DFT results

Calculations on gaseous SiHClI2 (name: chlorodiiodosilane) with ωB97X-D3(BJ) yield a Si-H distance of 1.469 Å, a Si-Cl distance of 2.035 Å, a Si-I distance (center to ligand) of 2.398 Å, a Cl-Si-H angle of 109 degrees, a smallest Cl-Si-I angle of 109 degrees and a largest Cl-Si-I angle of 110 degrees.
With ωB97M-V/SMD//B3LYP-D4 with 12 explicit outer waters, we obtain for [TiO(C$_{3}$H$_{2}$O$_{4}$)(OH)$_{2}$]²⁻(aq) (square pyramidal, singlet, ligand bound by 2 carboxyl O; ligand, in any protonation state: malonate) a total intrinsic atomic orbital charge on the outer waters of -0.57 e.
With PBE0-D3(BJ), we obtain for the gas-phase reaction AsH2(tBu) → AsH + isobutane (remark: not checked against measurements) a reaction enthalpy at 298 K of 128.5 kJ/mol and a reaction entropy at 298 K and 1 bar of 146 J/(mol K).
With r²SCAN+rVV10, we obtain for the reaction SiH2Cl2(g) → SiH2Cl* + Cl* (dissociative adsorption; SiH2Cl goes to the C atom and Cl to the Si atom) at an atom of a step's edge and a top atom bonded to it (bare C and bare Si) on otherwise H-covered 4H-SiC(0001) with bilayer steps (2.62 nm² cell) (remark: this method missed its lab check on barriers; no saddle was found; the barrier from the intact adsorbed state is unknown) an activation barrier (from the start of the path) of 0.00 eV.